According to r²SCAN, for its lowest face, CsC<sub>8</sub> (P6/mmm) has a γ<sub>s</sub> of 0.21 J m-2 and a work function Φ of 2.86 eV. At the r²SCAN, for its lowest face level, Cu<sub>3</sub>Ru<sub>4</sub>O<sub>12</sub> (Im-3) shows a γ<sub>s</sub> of 1.40 J m-2 and a work function Φ of 5.72 eV. According to r²SCAN+U, for its lowest face, stoiberite (Cu<sub>5</sub>V<sub>2</sub>O<sub>10</sub>) has a γ<sub>s</sub> of 0.39 J m-2 and an ionisation energy (IE) for this crystal face of 6.09 eV. At the r²SCAN, for its lowest face level, BaPdSn3 (I4mm) shows a γ<sub>s</sub> of 0.62 J m-2 and a work function Φ of 3.69 eV. According to r²SCAN+rVV10, for its lowest face, BaIn (Cmcm) has a γ<sub>s</sub> of 0.49 J m-2 and a work function Φ of 2.23 eV. At the r²SCAN, for its lowest face level, Si<sub>2</sub>Se (Cmcm) shows a γ<sub>s</sub> of 0.04 J m-2 and an ionisation energy (IE) for this crystal face of 4.86 eV. According to r²SCAN+rVV10, for its lowest face, AlGeSe (R-3m) has a γ<sub>s</sub> of 0.12 J m-2 and an ionisation energy (IE) for this crystal face of 4.56 eV. At the r²SCAN, for its lowest face level, Sc5AsTe5 (C2/m) shows a γ<sub>s</sub> of 0.35 J m-2 and a work function Φ of 3.82 eV. According to r²SCAN, for its lowest face, Ba<sub>5</sub>Bi<sub>3</sub> (P6<sub>3</sub>/mcm) has a γ<sub>s</sub> of 0.40 J m-2 and a work function Φ of 1.57 eV. At the r²SCAN, for its lowest face level, Zr<sub>2</sub>O (P312) shows a γ<sub>s</sub> of 1.67 J m-2 and a work function Φ of 4.19 eV. At the r²SCAN, for its lowest face level, LiMn2Al8 (Cm) shows a γ<sub>s</sub> of 1.02 J m-2 and a work function Φ of 3.86 eV. At the r²SCAN+rVV10, for its lowest face level, Ga4GeSb2Te (I-42m) shows a γ<sub>s</sub> of 0.72 J m-2 and an ionisation energy (IE) for this crystal face of 4.79 eV. At the r²SCAN+rVV10, for its lowest face level, Ba3(AsO4)2 (R-3m) shows a γ<sub>s</sub> of 0.67 J m-2 and an ionisation energy (IE) for this crystal face of 4.89 eV. At the r²SCAN+rVV10, for its lowest face level, AgHg<sub>2</sub>GaS<sub>4</sub> (I-42m) shows a γ<sub>s</sub> of 0.31 J m-2 and an ionisation energy (IE) for this crystal face of 5.70 eV. At the r²SCAN, for its lowest face level, Na<sub>3</sub>Cu<sub>2</sub>H<sub>6</sub> (I4/mmm) shows a γ<sub>s</sub> of 0.21 J m-2 and a work function Φ of 2.43 eV. According to r²SCAN, for its lowest face, GdYCu<sub>4</sub> (Imm2) has a γ<sub>s</sub> of 1.16 J m-2 and a work function Φ of 2.98 eV.